DFT results

Q: What does r²SCAN give for Cu$_{2}$TlAlSe$_{4}$ in I$\bar{4}$2m, tetragonal?
A: The lattice parameter a is 5.780 Å and the unit-cell edge length c is 11.29 Å.